Simulation summary

- monoclinic Co3Ni2Si10 [C2/m]: PET-OMat-S (machine-learned potential) bulk modulus 154 GPa
- monoclinic HfZr2TiN4 [P2/m]: DFT-PBEsol density of states within about 0.2 eV of the Fermi level 0.377 states/eV per atom
- rhombohedral ordered AlP0.5As0.5 [R3m], biaxial ε_∥ = +1.2%, (0001) plane: DFT-PBE strain normal to the (0001) plane -0.584 %
- L12 Zr3Al: DFT (r2SCAN) density of states within about 0.2 eV of the Fermi level 0.683 states/eV per atom
- trigonal Co3Pd [P-3m1]: MEAM (force field) bulk modulus 218 GPa
- cubic Nb (niobium) [Fm-3m]: DFT-PBE (remark: doubtful: the cell is unstable against strain in DFT) elastic constant C11 -18.47 GPa, elastic constant C12 255.4 GPa, elastic constant C44 -51.48 GPa
- cubic BeS (beryllium sulfide) [F-43m], keeping the BeSe lattice: hybrid DFT (HSE06) calculated smallest direct gap 5.483 eV
- monoclinic PbSbS2Br [C2/m]: DFT-PBEsol transverse speed of sound in a polycrystal 1.662 km/s, elastic Debye temperature 182.7 K
- monoclinic InVP2Cl2 [Pm], +1% biaxial strain in (100), no Poisson relaxation: DFT (LDA) net magnetic moment 0.33 μB per atom
- orthorhombic NaScSe2O6 [Pnma], applied [010]–[100] shear of +6.75%: DFT-PBEsol (remark: doubtful) mean electron effective mass 2.08 electron masses
- tetragonal CaNb2O6 (calcium metaniobate) [P42/mnm], biaxial ε_∥ = -3.6%, (001) plane: DFT-PBE calculated band gap 2.29 eV
- hexagonal SnBi [P63/mmc]: WC (remark: doubtful) mean Fermi velocity 6.874 10⁵ m/s
- cubic RhPtCuAl [F-43m], P = 9 GPa: DFT-PBE volume 13.7 Å³ per atom
- monoclinic Ba2SrTi3O9 [Cm], +2.25% biaxial strain in (001), no Poisson relaxation: rigid-ion Morse (force field) (remark: doubtful) energy relative to the unstrained cell 13.36 meV/atom, mean in-plane stress, positive in tension 7.114 GPa
- rhombohedral Ga2S3 (gallium(III) sulfide) [R-3c]: TPSS calculated smallest direct gap 0.962 eV [expt.: Ga2S3 (Cc): band gap 3.4 eV]
- Y2Sc3N5 [C2/m]: PET-OMat-S (machine-learned potential) lowest optical phonon at the zone centre (negative if imaginary) 122.2 cm⁻¹